{"compound": "Ga3Sb3Te4Se2", "space_group": "P-1", "system": "on the lattice of Ga3Bi3Te4Se2", "method": "DFT-PBEsol", "mean distance to the nearest neighbour [Å]": 2.961, "mean distance from the Sb site to its 6 nearest neighbours [Å]": 3.045}